Relaxed structures from a DFT study of AlH(CH2CHCH2) adsorbed on Al-terminated Ni2Al3(10-11)

They can include metastable forms and reference structures, such as a clean host or a free molecule. Learned potentials proposed many of the starting structures, and made any amorphous part.

A slab (Al61C3H6Ni30), relaxed in rev-vdW-DF2 with the first 50 atoms held:
100
Lattice="11.7163 0 0 -5.5533 10.3166 0 0 0 25" pbc="T T F"
Al 5.361 1.13 6
Al 1.908 3.193 6
Al -1.546 5.256 6
Al 6.716 7.32 6
Al 3.262 9.383 6
Al 2.685 0.572 6.107
Al 8.154 1.882 6.054
Al -0.769 2.635 6.107
Al 4.7 3.946 6.054
Al 7.493 4.698 6.107
Al 1.246 6.009 6.054
Al 4.039 6.762 6.107
Al -2.208 8.072 6.054
Al 0.585 8.825 6.107
Al 6.055 10.136 6.054
Ni 9.837 0.777 7.418
Ni 6.383 2.841 7.418
Ni 2.929 4.904 7.418
Ni -0.524 6.967 7.418
Ni -3.978 9.031 7.418
Ni 7.162 0.221 7.528
Ni 3.708 2.284 7.528
Ni 0.254 4.348 7.528
Ni -3.2 6.411 7.528
Ni 5.063 8.474 7.528
Al 2.598 0.427 8.839
Al -0.856 2.49 8.839
Al 7.407 4.553 8.839
Al 3.953 6.617 8.839
Al 0.499 8.68 8.839
Al 5.391 1.179 8.892
Al 8.184 1.932 8.946
Al 1.937 3.243 8.892
Al 4.73 3.995 8.946
Al -1.517 5.306 8.892
Al 1.276 6.059 8.946
Al 6.746 7.369 8.892
Al -2.178 8.122 8.946
Al 3.292 9.433 8.892
Al 6.085 10.185 8.946
Ni 7.074 0.074 10.257
Ni 3.62 2.138 10.257
Ni 0.166 4.201 10.257
Ni -3.287 6.264 10.257
Ni 4.975 8.328 10.257
Ni 0.945 1.582 10.366
Ni 9.207 3.645 10.366
Ni 5.753 5.708 10.366
Ni 2.299 7.771 10.366
Ni -1.155 9.835 10.366
Al 8.106 1.808 11.634
Al 6.019 10.055 11.643
Al 5.447 1.216 11.733
Al -0.85 2.497 11.698
Al 4.632 3.838 11.719
Al 7.437 4.59 11.717
Al 1.199 5.932 11.655
Al 3.946 6.623 11.702
Al 6.762 7.429 11.733
Al -2.272 7.962 11.71
Al 0.496 8.678 11.687
Al 2.631 0.49 11.769
Al 1.952 3.304 11.77
Al -1.475 5.343 11.764
Al 3.316 9.472 11.777
Ni 5.673 5.565 13.138
Ni -1.276 9.67 13.14
Ni 0.846 1.404 13.216
Ni 6.418 2.961 13.223
Ni 9.099 3.457 13.188
Ni 2.187 7.601 13.212
Ni -3.903 9.088 13.224
Ni 9.874 0.871 13.275
Ni 3.006 4.979 13.301
Ni -0.485 7.076 13.289
Al 5.139 1.275 14.351
Al 7.895 1.58 14.381
Al -0.694 2.77 14.41
Al -1.635 5.315 14.443
Al 1.065 5.708 14.409
Al 4.12 6.859 14.443
Al 6.844 7.264 14.401
Al 0.625 9.02 14.383
Al 5.907 9.83 14.382
Al 2.006 3.133 14.494
Al 7.511 4.692 14.517
Al 3.258 9.377 14.485
Al 2.601 0.432 14.7
Al 4.758 4.008 14.76
Al -2.218 8.014 14.766
H 2.118 2.993 16.241
Al 3.76 2.453 16.526
C -2.129 8.789 16.643
C -2.807 10.17 16.703
H -1.047 8.907 16.849
H -3.871 10.046 16.981
H -2.512 8.107 17.425
C 3.42 0.854 17.675
H 4.36 0.446 18.077
H 2.78 1.115 18.533

A slab (Al61C3H6Ni30), relaxed in rev-vdW-DF2 with the first 50 atoms held:
100
Lattice="11.7163 0 0 -5.5533 10.3166 0 0 0 25" pbc="T T F"
Al 5.361 1.13 6
Al 1.908 3.193 6
Al -1.546 5.256 6
Al 6.716 7.32 6
Al 3.262 9.383 6
Al 2.685 0.572 6.107
Al 8.154 1.882 6.054
Al -0.769 2.635 6.107
Al 4.7 3.946 6.054
Al 7.493 4.698 6.107
Al 1.246 6.009 6.054
Al 4.039 6.762 6.107
Al -2.208 8.072 6.054
Al 0.585 8.825 6.107
Al 6.055 10.136 6.054
Ni 9.837 0.777 7.418
Ni 6.383 2.841 7.418
Ni 2.929 4.904 7.418
Ni -0.524 6.967 7.418
Ni -3.978 9.031 7.418
Ni 7.162 0.221 7.528
Ni 3.708 2.284 7.528
Ni 0.254 4.348 7.528
Ni -3.2 6.411 7.528
Ni 5.063 8.474 7.528
Al 2.598 0.427 8.839
Al -0.856 2.49 8.839
Al 7.407 4.553 8.839
Al 3.953 6.617 8.839
Al 0.499 8.68 8.839
Al 5.391 1.179 8.892
Al 8.184 1.932 8.946
Al 1.937 3.243 8.892
Al 4.73 3.995 8.946
Al -1.517 5.306 8.892
Al 1.276 6.059 8.946
Al 6.746 7.369 8.892
Al -2.178 8.122 8.946
Al 3.292 9.433 8.892
Al 6.085 10.185 8.946
Ni 7.074 0.074 10.257
Ni 3.62 2.138 10.257
Ni 0.166 4.201 10.257
Ni -3.287 6.264 10.257
Ni 4.975 8.328 10.257
Ni 0.945 1.582 10.366
Ni 9.207 3.645 10.366
Ni 5.753 5.708 10.366
Ni 2.299 7.771 10.366
Ni -1.155 9.835 10.366
Al 8.106 1.808 11.634
Al 6.018 10.055 11.643
Al 5.447 1.215 11.734
Al -0.851 2.497 11.698
Al 4.632 3.838 11.719
Al 7.437 4.59 11.718
Al 1.199 5.932 11.656
Al 3.947 6.623 11.702
Al 6.761 7.429 11.733
Al -2.272 7.961 11.71
Al 0.496 8.678 11.686
Al 2.631 0.49 11.768
Al 1.952 3.304 11.771
Al -1.475 5.343 11.763
Al 3.316 9.472 11.777
Ni 5.673 5.565 13.138
Ni -1.276 9.67 13.139
Ni 0.845 1.405 13.215
Ni 6.418 2.96 13.223
Ni 9.099 3.457 13.189
Ni 2.188 7.601 13.213
Ni -3.903 9.088 13.224
Ni 9.874 0.871 13.275
Ni 3.006 4.979 13.302
Ni -0.485 7.076 13.289
Al 5.14 1.272 14.354
Al 7.895 1.581 14.382
Al -0.695 2.769 14.41
Al -1.637 5.316 14.442
Al 1.064 5.708 14.408
Al 4.122 6.86 14.443
Al 6.847 7.263 14.401
Al 0.626 9.021 14.382
Al 5.907 9.829 14.381
Al 2.003 3.134 14.495
Al 7.509 4.689 14.518
Al 3.258 9.377 14.485
Al 2.6 0.434 14.697
Al 4.759 4.008 14.761
Al -2.217 8.016 14.767
H 2.12 2.99 16.238
Al 3.761 2.443 16.524
C -2.118 8.801 16.641
C -2.816 10.172 16.701
H -1.035 8.938 16.831
H -3.881 10.031 16.968
H -2.481 8.121 17.433
C 3.388 0.86 17.684
H 4.308 0.449 18.126
H 2.718 1.141 18.513

A slab (Al61C3H6Ni30), relaxed in rev-vdW-DF2 with the first 50 atoms held:
100
Lattice="11.7163 0 0 -5.5533 10.3166 0 0 0 25" pbc="T T F"
Al 5.361 1.13 6
Al 1.908 3.193 6
Al -1.546 5.256 6
Al 6.716 7.32 6
Al 3.262 9.383 6
Al 2.685 0.572 6.107
Al 8.154 1.882 6.054
Al -0.769 2.635 6.107
Al 4.7 3.946 6.054
Al 7.493 4.698 6.107
Al 1.246 6.009 6.054
Al 4.039 6.762 6.107
Al -2.208 8.072 6.054
Al 0.585 8.825 6.107
Al 6.055 10.136 6.054
Ni 9.837 0.777 7.418
Ni 6.383 2.841 7.418
Ni 2.929 4.904 7.418
Ni -0.524 6.967 7.418
Ni -3.978 9.031 7.418
Ni 7.162 0.221 7.528
Ni 3.708 2.284 7.528
Ni 0.254 4.348 7.528
Ni -3.2 6.411 7.528
Ni 5.063 8.474 7.528
Al 2.598 0.427 8.839
Al -0.856 2.49 8.839
Al 7.407 4.553 8.839
Al 3.953 6.617 8.839
Al 0.499 8.68 8.839
Al 5.391 1.179 8.892
Al 8.184 1.932 8.946
Al 1.937 3.243 8.892
Al 4.73 3.995 8.946
Al -1.517 5.306 8.892
Al 1.276 6.059 8.946
Al 6.746 7.369 8.892
Al -2.178 8.122 8.946
Al 3.292 9.433 8.892
Al 6.085 10.185 8.946
Ni 7.074 0.074 10.257
Ni 3.62 2.138 10.257
Ni 0.166 4.201 10.257
Ni -3.287 6.264 10.257
Ni 4.975 8.328 10.257
Ni 0.945 1.582 10.366
Ni 9.207 3.645 10.366
Ni 5.753 5.708 10.366
Ni 2.299 7.771 10.366
Ni -1.155 9.835 10.366
Al 8.118 1.805 11.646
Al 4.662 3.847 11.646
Al 1.192 5.928 11.636
Al -2.266 8.003 11.631
Al 2.627 0.468 11.742
Al 1.973 3.292 11.749
Al 7.431 4.552 11.716
Al 3.98 6.662 11.706
Al 6.782 7.407 11.741
Al 0.497 8.692 11.69
Al 3.304 9.49 11.745
Al 5.986 10.037 11.694
Al 5.421 1.2 11.828
Al -0.832 2.548 11.777
Al -1.506 5.363 11.758
Ni 0.85 1.415 13.122
Ni 9.898 0.842 13.245
Ni 2.987 5.019 13.177
Ni 5.662 5.537 13.158
Ni -0.465 7.056 13.249
Ni 2.19 7.598 13.179
Ni -3.96 9.094 13.228
Ni -1.289 9.639 13.215
Ni 6.425 2.924 13.28
Ni 9.115 3.425 13.284
Al 7.949 1.524 14.392
Al 1.893 3.212 14.425
Al 4.558 3.793 14.441
Al 7.564 4.811 14.449
Al -1.459 5.179 14.438
Al 1.124 5.762 14.426
Al 6.624 7.353 14.43
Al -2.42 7.721 14.366
Al 0.662 8.951 14.413
Al 3.361 9.321 14.416
Al 4.043 6.762 14.489
Al 2.555 0.456 14.602
Al 5.251 1.131 14.585
Al -0.758 2.509 14.729
Al 5.99 10.012 14.662
Al 3.427 2.11 16.351
C 0.346 0.444 16.501
C -0.352 1.815 16.611
C 1.88 0.455 16.681
H -3.295 9.744 16.85
H 10.388 1.692 17.113
H 0.222 2.543 17.213
H 6.104 10.064 17.261
H 2.127 0.968 17.639
H 3.847 2.586 17.814

A slab (Al61C3H6Ni30), relaxed in rev-vdW-DF2 with the first 50 atoms held:
100
Lattice="11.7163 0 0 -5.5533 10.3166 0 0 0 25" pbc="T T F"
Al 5.361 1.13 6
Al 1.908 3.193 6
Al -1.546 5.256 6
Al 6.716 7.32 6
Al 3.262 9.383 6
Al 2.685 0.572 6.107
Al 8.154 1.882 6.054
Al -0.769 2.635 6.107
Al 4.7 3.946 6.054
Al 7.493 4.698 6.107
Al 1.246 6.009 6.054
Al 4.039 6.762 6.107
Al -2.208 8.072 6.054
Al 0.585 8.825 6.107
Al 6.055 10.136 6.054
Ni 9.837 0.777 7.418
Ni 6.383 2.841 7.418
Ni 2.929 4.904 7.418
Ni -0.524 6.967 7.418
Ni -3.978 9.031 7.418
Ni 7.162 0.221 7.528
Ni 3.708 2.284 7.528
Ni 0.254 4.348 7.528
Ni -3.2 6.411 7.528
Ni 5.063 8.474 7.528
Al 2.598 0.427 8.839
Al -0.856 2.49 8.839
Al 7.407 4.553 8.839
Al 3.953 6.617 8.839
Al 0.499 8.68 8.839
Al 5.391 1.179 8.892
Al 8.184 1.932 8.946
Al 1.937 3.243 8.892
Al 4.73 3.995 8.946
Al -1.517 5.306 8.892
Al 1.276 6.059 8.946
Al 6.746 7.369 8.892
Al -2.178 8.122 8.946
Al 3.292 9.433 8.892
Al 6.085 10.185 8.946
Ni 7.074 0.074 10.257
Ni 3.62 2.138 10.257
Ni 0.166 4.201 10.257
Ni -3.287 6.264 10.257
Ni 4.975 8.328 10.257
Ni 0.945 1.582 10.366
Ni 9.207 3.645 10.366
Ni 5.753 5.708 10.366
Ni 2.299 7.771 10.366
Ni -1.155 9.835 10.366
Al 8.099 1.815 11.633
Al 4.641 3.883 11.646
Al 2.62 0.449 11.714
Al 5.411 1.241 11.742
Al -0.837 2.526 11.707
Al 1.975 3.286 11.732
Al 7.411 4.593 11.722
Al 1.185 5.913 11.7
Al -2.252 7.959 11.721
Al 0.508 8.683 11.711
Al 3.326 9.504 11.707
Al 6.02 10.042 11.655
Al -1.484 5.352 11.764
Al 3.997 6.687 11.781
Al 6.781 7.41 11.753
Ni 9.918 0.889 13.238
Ni 0.84 1.401 13.186
Ni 9.075 3.452 13.187
Ni 2.959 4.989 13.204
Ni 5.613 5.543 13.247
Ni 2.219 7.593 13.164
Ni -1.241 9.659 13.172
Ni 6.433 2.945 13.263
Ni -0.465 7.073 13.333
Ni -3.913 9.105 13.257
Al 3.387 9.309 14.336
Al 5.316 1.154 14.417
Al 7.965 1.525 14.383
Al 1.896 3.188 14.396
Al 4.518 3.71 14.419
Al -1.574 5.265 14.431
Al 6.64 7.344 14.429
Al 2.719 0.61 14.476
Al -0.723 2.749 14.456
Al 7.532 4.804 14.466
Al 0.698 8.937 14.476
Al 5.946 9.923 14.458
Al 1.17 5.834 14.627
Al -2.373 7.966 14.697
Al 3.932 6.642 14.784
H 0.482 8.794 16.165
Al -0.656 7.503 16.504
C 1.742 5.864 16.593
C 3.057 6.659 16.648
H 1.985 4.801 16.795
H 2.848 7.727 16.845
C 0.585 6.302 17.525
H 3.722 6.32 17.462
H 0.015 5.418 17.858
H 0.948 6.813 18.437

A slab (Al61C3H6Ni30), relaxed in rev-vdW-DF2 with the first 50 atoms held:
100
Lattice="11.7163 0 0 -5.5533 10.3166 0 0 0 25" pbc="T T F"
Al 5.361 1.13 6
Al 1.908 3.193 6
Al -1.546 5.256 6
Al 6.716 7.32 6
Al 3.262 9.383 6
Al 2.685 0.572 6.107
Al 8.154 1.882 6.054
Al -0.769 2.635 6.107
Al 4.7 3.946 6.054
Al 7.493 4.698 6.107
Al 1.246 6.009 6.054
Al 4.039 6.762 6.107
Al -2.208 8.072 6.054
Al 0.585 8.825 6.107
Al 6.055 10.136 6.054
Ni 9.837 0.777 7.418
Ni 6.383 2.841 7.418
Ni 2.929 4.904 7.418
Ni -0.524 6.967 7.418
Ni -3.978 9.031 7.418
Ni 7.162 0.221 7.528
Ni 3.708 2.284 7.528
Ni 0.254 4.348 7.528
Ni -3.2 6.411 7.528
Ni 5.063 8.474 7.528
Al 2.598 0.427 8.839
Al -0.856 2.49 8.839
Al 7.407 4.553 8.839
Al 3.953 6.617 8.839
Al 0.499 8.68 8.839
Al 5.391 1.179 8.892
Al 8.184 1.932 8.946
Al 1.937 3.243 8.892
Al 4.73 3.995 8.946
Al -1.517 5.306 8.892
Al 1.276 6.059 8.946
Al 6.746 7.369 8.892
Al -2.178 8.122 8.946
Al 3.292 9.433 8.892
Al 6.085 10.185 8.946
Ni 7.074 0.074 10.257
Ni 3.62 2.138 10.257
Ni 0.166 4.201 10.257
Ni -3.287 6.264 10.257
Ni 4.975 8.328 10.257
Ni 0.945 1.582 10.366
Ni 9.207 3.645 10.366
Ni 5.753 5.708 10.366
Ni 2.299 7.771 10.366
Ni -1.155 9.835 10.366
Al 8.117 1.8 11.627
Al 4.635 3.866 11.643
Al -2.248 7.983 11.632
Al 6.001 10.059 11.624
Al 2.603 0.446 11.71
Al 7.424 4.563 11.71
Al 1.184 5.912 11.665
Al 3.969 6.623 11.703
Al 0.5 8.702 11.694
Al 5.417 1.222 11.762
Al -0.822 2.546 11.766
Al 1.958 3.271 11.806
Al -1.507 5.345 11.802
Al 6.771 7.407 11.763
Al 3.317 9.473 11.758
Ni 2.218 7.635 13.132
Ni 9.875 0.832 13.226
Ni 0.801 1.389 13.21
Ni 9.12 3.424 13.228
Ni 5.673 5.513 13.188
Ni -0.45 7.055 13.24
Ni -1.286 9.669 13.18
Ni 6.404 2.933 13.259
Ni 2.944 5.002 13.273
Ni -3.91 9.083 13.254
Al 7.93 1.556 14.356
Al 4.512 3.715 14.427
Al 4.108 6.831 14.449
Al -2.333 7.765 14.408
Al 0.614 8.93 14.437
Al 5.877 9.787 14.36
Al 2.672 0.618 14.473
Al 5.278 1.144 14.46
Al 1.842 3.178 14.546
Al 7.579 4.739 14.464
Al -1.46 5.183 14.526
Al 6.75 7.262 14.465
Al 3.248 9.354 14.479
Al 1.238 6.044 14.572
Al -0.861 2.463 14.701
Al 0.344 4.371 16.329
H 1.203 5.915 16.331
H 9.602 1.267 16.736
C 10.518 1.833 16.924
H -0.298 1.216 17.049
C -1.299 3.007 17.676
H 9.442 3.509 17.698
C -0.18 3.722 18.215
H 0.665 3.118 18.563
H -0.41 4.572 18.864

A slab (Al61C3H6Ni30), relaxed in rev-vdW-DF2 with the first 50 atoms held:
100
Lattice="11.7163 0 0 -5.5533 10.3166 0 0 0 25" pbc="T T F"
Al 5.361 1.13 6
Al 1.908 3.193 6
Al -1.546 5.256 6
Al 6.716 7.32 6
Al 3.262 9.383 6
Al 2.685 0.572 6.107
Al 8.154 1.882 6.054
Al -0.769 2.635 6.107
Al 4.7 3.946 6.054
Al 7.493 4.698 6.107
Al 1.246 6.009 6.054
Al 4.039 6.762 6.107
Al -2.208 8.072 6.054
Al 0.585 8.825 6.107
Al 6.055 10.136 6.054
Ni 9.837 0.777 7.418
Ni 6.383 2.841 7.418
Ni 2.929 4.904 7.418
Ni -0.524 6.967 7.418
Ni -3.978 9.031 7.418
Ni 7.162 0.221 7.528
Ni 3.708 2.284 7.528
Ni 0.254 4.348 7.528
Ni -3.2 6.411 7.528
Ni 5.063 8.474 7.528
Al 2.598 0.427 8.839
Al -0.856 2.49 8.839
Al 7.407 4.553 8.839
Al 3.953 6.617 8.839
Al 0.499 8.68 8.839
Al 5.391 1.179 8.892
Al 8.184 1.932 8.946
Al 1.937 3.243 8.892
Al 4.73 3.995 8.946
Al -1.517 5.306 8.892
Al 1.276 6.059 8.946
Al 6.746 7.369 8.892
Al -2.178 8.122 8.946
Al 3.292 9.433 8.892
Al 6.085 10.185 8.946
Ni 7.074 0.074 10.257
Ni 3.62 2.138 10.257
Ni 0.166 4.201 10.257
Ni -3.287 6.264 10.257
Ni 4.975 8.328 10.257
Ni 0.945 1.582 10.366
Ni 9.207 3.645 10.366
Ni 5.753 5.708 10.366
Ni 2.299 7.771 10.366
Ni -1.155 9.835 10.366
Al 8.095 1.813 11.632
Al 1.192 5.934 11.646
Al 6.017 10.05 11.636
Al 2.612 0.461 11.719
Al 5.431 1.217 11.739
Al -0.855 2.498 11.691
Al 4.634 3.836 11.711
Al 3.95 6.611 11.684
Al -2.265 7.967 11.683
Al 0.506 8.682 11.697
Al 1.95 3.301 11.757
Al 7.445 4.608 11.765
Al -1.482 5.332 11.814
Al 6.755 7.414 11.785
Al 3.317 9.475 11.773
Ni 5.664 5.525 13.142
Ni 0.83 1.414 13.178
Ni 6.386 2.925 13.219
Ni 9.094 3.452 13.194
Ni 2.197 7.594 13.2
Ni -1.254 9.686 13.161
Ni 9.899 0.866 13.273
Ni 3.006 4.987 13.292
Ni -0.479 7.076 13.284
Ni -3.898 9.105 13.253
Al 5.23 1.223 14.415
Al 7.928 1.572 14.36
Al -0.688 2.774 14.416
Al 2.016 3.14 14.433
Al 1.059 5.695 14.398
Al 4.141 6.858 14.395
Al 0.648 8.967 14.427
Al 5.916 9.83 14.396
Al 2.66 0.586 14.505
Al -1.627 5.281 14.541
Al 6.801 7.247 14.474
Al 3.276 9.368 14.474
Al -2.223 8.037 14.633
Al 7.43 4.535 14.656
Al 4.66 3.919 14.781
Al -3.265 6.335 16.373
H -2.313 7.915 16.365
C 5.363 4.383 16.64
C 6.897 4.319 16.673
H 7.22 3.267 16.811
H 5.043 5.427 16.827
H 4.914 3.773 17.446
C 7.576 5.214 17.741
H 8.288 4.665 18.373
H 6.849 5.725 18.388
